| Compound | Space group | Case | Functional | Remark | Volume [Å³ per atom] |
|---|---|---|---|---|---|
| orthorhombic ordered In₀.₅Ga₀.₂₅Al₀.₂₅N | Imm2 | -1% biaxial strain parallel to (001) | r2SCAN | - | 13.2 |
| orthorhombic ordered PbSnS₀.₅Te₁.₅ | Pmmm | - | PBEsol | - | 30.4 |
| trigonal Al₄Mo₃W₂ | P-3m1 | - | EAM (force field) | - | 16.4 |
| cubic CoNiTiZn | F-43m | - | r2SCAN | - | 12.1 |
| tetragonal Hg₂InY₂ | P4/mbm | -1.5% biaxial strain parallel to (100) | PET-MAD-S 1.6 (machine-learned potential) | - | 25.4 |
| Ag3CuAl4 | Pmmm | - | AM05 | - | 15.4 |
| TlSeS | P21/c | - | HSE06 | - | 29.8 |
| cubic CrFeSe₆Sr₂ | Fm-3m | P = 2 GPa | PBEsol | - | 22.2 |
| cubic FeGaMnTi | P-43m | - | r2SCAN | doubtful | 13.7 |
| rhombohedral S₂Te₅Zn₇ | R3m | - | Stillinger-Weber (force field) | - | 25.9 |
| Sr2NiPdTe4 | C2/m | - | r2SCAN | - | 30.8 |
| tetragonal AgSc₅Se₈ | I-4 | - | BEEF-vdW | - | 24.3 |